Calculated properties

Compound	Space group	System	Theory	Result
TiMo2Al	F-43m	(110) facet, 6.6 Å thick	r²SCAN+rVV10	electron work function 4.6 eV
Ag2GeSTe2	Cm	substitutional Zn impurity at the Ag site (Zn_Ag), 1-in-12 replacement	r2SCAN	substitutional energy -0.7 eV